Calculated properties

Task: estimate the HSE06 result for Sc_In in indium monotelluride-II (substituted fraction x = 1/16).
Answer: DOS near EF (about ±0.4 eV) 0.372 states/eV per atom

Task: estimate the PBEsol result for Ni_Al (site 2 of 7) in MoAl₄ (space group Cm) (substituted fraction x = 1/24).
Answer: DOS near EF (about ±0.4 eV) 0.463 states/eV per atom

Q: What does r²SCAN give for S_Sb (next to 2 Ga and 2 In) in InGa₄P₂Sb₃ (space group Cm) (substituted fraction x = 1/9)?
A: The unit cell dimension a is 7.178 Å, the unit-cell edge length b is 21.21 Å, the c is 4.166 Å, the average bond length at the dopant site (4 nearest neighbors) is 2.575 Å and the ΔV_atom/V_atom is -1.417 %.

Task: estimate the r²SCAN result for V substituting for In in φ-AgIn2 (space group I4/mcm) (1 in 16).
Answer: DOS near EF (about ±0.4 eV) 0.426 states/eV per atom, spin polarization near the Fermi level 12.02 %, net μ_spin per cell 3.351 μ_B and largest on-site spin moment 3.079 μ_B

Task: estimate the PBEsol result for HfZrNbVN₄ (space group P1).
Answer: mean atomic volume 10.7 A^3/atom

Task: estimate the BEEF-vdW result for W_Nb in Zr₃Nb₂MoN₆ (space group P-6m2) (substituted fraction x = 1/8).
Answer: DOS near EF (about ±0.4 eV) 0.446 states/eV per atom

Q: What does PBEsol give for the (10-10) surface of HfTiInN (space group P-3m1) (film thickness 8.2 Å)?
A: The surface energy σ is 2.36 J/m².

Q: What does WC give for the (110) surface of WIr (space group P4/mmm) (film thickness 9.7 Å)?
A: The DOS near EF (about ±0.2 eV) is 0.839 states/eV per atom.

Q: What does LMBJ give for La_Zr in reidite (zirconium orthosilicate) (space group I4₁/a) (substituted fraction x = 1/4)?
A: The net μ_spin per cell is 1 μ_B and the largest on-site spin moment is 0.394 μ_B.

Task: estimate the PBEsol result for neutral V_Pt (5-fold site) in Sr₂Pt₃InGe₄ (space group P-4m2) (30-site supercell).
Answer: DOS near EF (about ±0.4 eV) 0.423 states/eV per atom

Q: What does HSE06 give for the (11-20) surface of KRhF₆ (space group R-3) (film thickness 3.7 Å)?
A: The electron affinity χ is 7.17 eV.

Task: estimate the mBEEF result for Ca₃PBr₂Cl (space group P4/mmm).
Answer: ΔHf -2.13 eV atom⁻¹

Task: estimate the r2SCAN+D4 result for Rb₂CaZn₂SeS₃ (space group Cm).
Answer: static dielectric constant ε0 9.0

Task: estimate the PBEsol result for the (001) surface of CrB-type strontium monogermanide (film thickness 14.5 Å).
Answer: DOS near EF (about ±0.2 eV) 0.258 states/eV per atom

Q: What does HSE06 give for a slab model of the (001) surface of Y₅AuTe₄ (ca. 9 Å thick, in the ordered crystal's own setting, outermost Y sites occupied by Sc)?
A: The E_vac − EF is 3.20 eV.

Q: What does PBEsol give for Au_Cu (4-fold site) in Cu₃InO₆ (space group C2/m) (substituted fraction x = 1/9) (remark: doubtful: two programs disagree under PBEsol)?
A: The net μ_spin per cell is 1.652 μ_B.

Task: estimate the r²SCAN result for neutral V_B in YNi₅B₂ (space group Immm) (32-site supercell).
Answer: DOS near EF (about ±0.4 eV) 0.558 states/eV per atom

Task: estimate the r²SCAN result for neutral v_V (site 3 of 3) in TiNb₂V₃N₆ (space group P1) (36-site supercell) (remark: doubtful).
Answer: DOS near EF (about ±0.4 eV) 0.389 states/eV per atom, spin polarization near the Fermi level 8.66 %, net μ_spin per cell 5.36 μ_B and largest on-site spin moment 1.408 μ_B

Q: What does HSE06 give for rutile hafnia?
A: The calculated widest DOS gap near the Fermi level EF is 5.607 eV and the calculated highest occupied to lowest unoccupied eigenvalue gap is 5.607 eV.
Experiment gives HfO2 (phase not stated) a band gap of 6.0 eV (gate dielectric).

Task: estimate the HSE06 result for the (010) surface of V₃Se₄ (space group C2/m) (film thickness 8.3 Å) (remark: not the ground state).
Answer: DOS near EF (about ±0.2 eV) 0.104 states/eV per atom, spin polarization near the Fermi level -15.25 % and largest on-site spin moment 2.276 μ_B

Q: What does PET-OMAD-S (machine-learned potential) give for the (010) surface of Ag₂GeSTe₂ (space group Cmc2₁) (film thickness 3.6 Å)?
A: The surface energy σ is 0.22 J/m².

Task: estimate the HSEsol result for the (100) surface of CaMg₂Zn₉ (space group C2/m) (film thickness 8.5 Å).
Answer: calculated VBM–CBM gap 0.00 eV

Q: What does r²SCAN give for K₂Li₄LuScSb₄ (space group C2/m) (remark: doubtful)?
A: The electron band mass is 0.57 m₀.

Q: What does r²SCAN give for HfV₂MoO₆ (space group R3)?
A: The unit cell dimension a is 4.986 Å, the c is 14.99 Å, the density ρ is 7.291 g/cm3, the average distance from each atom to its closest neighbor is 2.019 Å and the V–neighbour distance averaged over the 6 closest atoms is 2.053 Å.